First-principles data

At the BLYP level, Ti5Pd in P4/mmm shows a density of states within about 0.2 eV of the Fermi level of 1.327 states/eV per atom.
According to HSE06, RhRu4Sc5(101) surface in P4/mmm (9.3 Å thick layer) has a density of states within about 0.2 eV of the Fermi level of 0.529 states/eV per atom.